r2SCAN run on orthorhombic CaHOF (space group Pmn21) finished: volume = 12 Å3/atom
LDA run on monoclinic Y4GeBiTe2 (space group P2/m) finished: volume = 27 Å3/atom
PBEsol run on Mg2HgZnS4 (space group I-42m) finished: volume = 22 Å3/atom
rVV10 run on In2Ag12AlGa (space group I4/mmm) finished: volume = 19 Å3/atom